Calculated properties

| Compound | Symmetry | System | Theory | Result | experimental value |
|---|---|---|---|---|---|
| Ru3Mo | No. 25 | - | OFR2 | near-Fermi-level density of states (DOS, window half-width ≈ 0.2 eV) 0.907 states/eV per atom; average v_F 4.557 10⁵ m/s | - |
| CdGa | P-6m2 | - | HSE06 | near-Fermi-level density of states (DOS, window half-width ≈ 0.2 eV) 0.349 states/eV per atom | - |
| Cu3Au-type Ni3Mn | - | (001)-plane biaxial strain: -1.6% | r2SCAN+SOC | near-Fermi-level density of states (DOS, window half-width ≈ 0.2 eV) 0.512 states/eV per atom; maximum local spin moment 3.598 Bohr magnetons; maximum on-site orbital magnetic moment (absolute value) 0.031 Bohr magnetons | unstrained Ni3Mn (Pm-3m): ordered moment = 3.18 μB (for Mn, ordered alloy, average Mn moment) |
| Pd2Mo3V3 | No. 155 | - | optB88-vdW | near-Fermi-level density of states (DOS, window half-width ≈ 0.2 eV) 1.422 states/eV per atom | - |
| Zn2AgAu | No. 225 | - | HSE06 | near-Fermi-level density of states (DOS, window half-width ≈ 0.2 eV) 0.205 states/eV per atom; average v_F 16.50 10⁵ m/s | - |
| ZrHfSe3Te | No. 156 | (0001)-plane biaxial strain: +1% | optPBE-vdW | near-Fermi-level density of states (DOS, window half-width ≈ 0.2 eV) 0.170 states/eV per atom; strain energy per atom 1.640 meV/atom; ⟨σ_∥⟩ (tension positive) 1.042 GPa | - |
| TiBe5 | No. 191 | in the Be5Hf lattice | PBEsol+SOC | near-Fermi-level density of states (DOS, window half-width ≈ 0.2 eV) 0.340 states/eV per atom | - |
| PdPtSe4 | No. 12 | (100)-plane biaxial strain: +0.75% | HISS | near-Fermi-level density of states (DOS, window half-width ≈ 0.2 eV) 0.197 states/eV per atom | - |
| GaNbTiHf | No. 99 | - | r2SCAN | near-Fermi-level density of states (DOS, window half-width ≈ 0.2 eV) 0.954 states/eV per atom; average v_F 3.645 10⁵ m/s | - |
| AgPtCd2 | No. 47 | in the Mg2PtAg lattice | HSE06 | near-Fermi-level density of states (DOS, window half-width ≈ 0.2 eV) 0.247 states/eV per atom; average v_F 11.52 10⁵ m/s | - |
| Be2MgSb2 | No. 164 | - | PBEsol+D3(BJ) | near-Fermi-level density of states (DOS, window half-width ≈ 0.2 eV) 0.094 states/eV per atom | - |
| Au4BC | P4/mmm | - | HISS | near-Fermi-level density of states (DOS, window half-width ≈ 0.2 eV) 0.400 states/eV per atom | - |
| InAl2P3 | Immm | on the lattice of GaAl2P3 | r2SCAN+rVV10 | near-Fermi-level density of states (DOS, window half-width ≈ 0.2 eV) 0.357 states/eV per atom | - |
| CoLi2Ba2O2Se2 | No. 139 | - | mBEEF | near-Fermi-level density of states (DOS, window half-width ≈ 0.2 eV) 0.240 states/eV per atom; spin polarization around the Fermi energy -75.77 %; maximum local spin moment 2.101 Bohr magnetons | - |
| GaPt8 | No. 139 | - | HSE06 | near-Fermi-level density of states (DOS, window half-width ≈ 0.2 eV) 0.735 states/eV per atom | - |
| rock salt TiN | No. 225 | (001)-plane biaxial strain: +1.5% | HSE06 | near-Fermi-level density of states (DOS, window half-width ≈ 0.2 eV) 0.340 states/eV per atom; average v_F 8.840 10⁵ m/s | - |